Task: estimate the r2SCAN result for VRh<sub>6</sub>Sn (P4/mmm).
Answer: states at Fermi level with spin-orbit coupling 0.60 per eV per atom

Q: What does r²SCAN+rVV10 give for Ba<sub>3</sub>SeS<sub>2</sub> (P-3m1)?
A: The mean electron mass is 0.44 electron masses.

Q: What does r²SCAN+U give for TiTa<sub>2</sub>O<sub>6</sub> (P4<sub>2</sub>/mnm)?
A: The electrons per atom (filled shells, Ti 3d) is 2.3, the band centre from the valence band top (filled shells, Ti 3d) is -2.05 eV, the electrons per atom (filled shells, Ta 5d) is 2.3, the band centre from the valence band top (filled shells, Ta 5d) is -7.01 eV, the electrons per atom (filled shells, O 2p) is 4.9 and the band centre from the valence band top (filled shells, O 2p) is -5.82 eV.

Task: estimate the r2SCAN result for HfNbB<sub>4</sub> (P6/mmm).
Answer: field gradient Vzz (Hf) 12.0 ×10²¹ V/m², field gradient's asymmetry (Hf) 0.00, quadrupole coupling size (Hf) 982 MHz, highest NQR line (Hf) 210 MHz, field gradient Vzz (Nb) 2.55 ×10²¹ V/m² and field gradient's asymmetry (Nb) 0.00

Task: estimate the r2SCAN result for Tl2PbI2Br2 (I4/mmm).
Answer: r2SCAN gap without the coupling 2.30 eV

Q: What does r²SCAN+rVV10 give for Ba<sub>2</sub>CaBi<sub>2</sub> (Ibam)?
A: The bulk over shear modulus is 2.38, the longitudinal sound speed is 2.76 km/s, the transverse sound speed is 1.43 km/s, the mean sound speed is 1.60 km/s, the Debye temperature is 136 K and the minimum lattice thermal conductivity is 0.25 W/(m K).

Task: estimate the r²SCAN+U+rVV10 shifted to the HSE06 gap result for Fe2InI8 (Cm).
Answer: calculated onset above band gap 0.05 eV, onset of direct absorption at 10 per μm 1.84 eV, direct absorption at 589 nm 11 per μm and efficiency of an ideal solar cell 0.5 μm thick by direct absorption 30.7 %

Q: What does r²SCAN+U give for Na<sub>10</sub>Co<sub>4</sub>O<sub>9</sub> (P-1)?
A: The nearest neighbours (Co–O) is 1.79 Å and the nearest neighbours (Na–O) is 2.28 Å.

Task: estimate the r2SCAN result for MgNiIn5 (P4/mmm).
Answer: reflectance (450 nm) 75 %, reflectance (550 nm) 77 %, reflectance (633 nm) 77 % and reflectance (650 nm) 76 %

Task: estimate the r²SCAN+rVV10 result for TlHfSe<sub>2</sub>F (P2<sub>1</sub>/m).
Answer: hole mass (at 7° from c) 0.62 m_e, hole mass (along b) 1.2 m_e and hole mass (at 7° from the normal to the bc plane) 3.3 m_e

Q: What does r2SCAN give for Y<sub>3</sub>TiNi<sub>8</sub> (R3m)?
A: The states at the Fermi level is 0.66 per eV per atom.

Task: estimate the r2SCAN result for Ba<sub>3</sub>CaSn<sub>2</sub> (Ibam).
Answer: volume 42.9 Å³ per atom